compound & space group & case & theory & remark & result \\
\hline
orthorhombic Zr$_2$NiSi$_2$ & Immm, orthorhombic & - & GGA-PBEsol & - & incompressibility 166 GPa \\
monoclinic InScGe$_2$O$_7$ & C2, monoclinic & - & optB88-vdW & - & hole conductivity effective mass (directional harmonic mean) 1.812 mₑ \\
CMoN5Ta5 & P3m1, #156 & - & HSE & - & calculated E$_{gap}$ 0.0 eV \\
cubic CuGaAl & F$\bar{4}$3m, cubic & - & vdW-DF3-opt2 & - & enthalpy of formation -0.2 eV/atom \\
Cu2MnSiSe4 & I-42m & +1.6% biaxial strain in the (001) plane, other dimensions held & PBEsol+DMFT & - & largest long-lived d-shell local moment in the paramagnetic state 4.839 μ_B; largest instantaneous d-electron local moment 4.856 μ_B \\
Cu5ZnSe & P4/mmm & - & GGA-PBEsol & - & calculated E$_{gap}$ 0.0 eV \\
LiNi2IO6 & R3 & - & DFT-LDA & doubtful: it includes the strain energy of another functional's geometry & enthalpy of formation -1.1 eV/atom \\
hexagonal MoAlB$_4$ & P6/mmm, hexagonal & - & OFR2 & - & enthalpy of formation -0.1 eV/atom \\
Sr2Ge4Sb3As & Cm & on the lattice of Sr2Sn4Sb3As & AM05 & doubtful: the gap is so narrow that the bands may be crossed or inverted & calculated E$_{gap}$ 0.1 eV \\
monoclinic silver(II) fluoride & P2$_1$/c, monoclinic & - & HSE & - & lowest ω$_{opt}$(Γ) (< 0 if imaginary) -385.4 cm⁻¹ \\
Mg2C & Fm-3m & +0.75% biaxial strain in the (110) plane & HSE & - & calculated minimum direct band gap 2.194 eV \\
cubic double perovskite barium zinc tungstate & - & - & PET-OMAD-S (machine-learned potential) & - & incompressibility 135 GPa \\
MgSnF6 & P312 & - & vdW-DF2 & without LO-TO splitting & top zone-centre optical mode 553 cm⁻¹ \\
TaRh & P4/mmm & - & GGA-PBEsol & - & elastic stiffness c13 193.9 GPa; elastic stiffness c33 426.4 GPa; elastic stiffness c44 122.8 GPa; direction-averaged Drude plasma frequency 7.517 eV; ω$_p$ (basal plane) 7.451 eV; bare c-axis plasma frequency ω$_p$,c 7.647 eV \\
monoclinic Si$_3$CO$_8$ & C2, monoclinic & - & r²SCAN & - & conduction-band effective mass 0.51 mₑ \\
monoclinic CsKAg$_2$ZrS$_4$ & P2, monoclinic & ε$_{biax}$ = +2.4% in the (010) plane, all other strains zero & GGA-PBEsol & - & calculated E$_{gap}$ 1.8 eV \\